Simulation summary

compound	space group	case	lab value	method	remark	electron affinity (EA) [eV]
ReAg2Cl6	R-3	sheet, 2 layers	-	HSE06@PBE	-	4.76
In2NAs	P3m1	(11-20)-oriented surface, thickness t = 5.8 Å	-	PBE+D3(BJ)	-	4.56
GaAlAsSb	P3m1	(11-20)-oriented surface, thickness t = 8.4 Å	-	HSE06 hybrid DFT	-	3.65
SnGeHf2O6	-	sheet	-	PBE0@PBE	doubtful	1.89
InGa2Al3Te6	-	neutral Te vacancy (next to 3 Al) in a sheet, 36-atom cell	-	r2SCAN meta-GGA	doubtful	4.30
Ga2GeSiO7	Cm	(010)-oriented surface, thickness t = 12.4 Å	-	GGA-PBE	-	4.77
tetragonal hafnium dioxide	-	(100)-oriented surface, thickness t = 8.9 Å	HfO2 (phase not stated): electron affinity = 2.7 eV	GGA-PBE	-	1.68
cotunnite (lead dichloride)	Pnma	(010)-oriented surface, thickness t = 6.7 Å	-	r2SCAN meta-GGA	-	4.34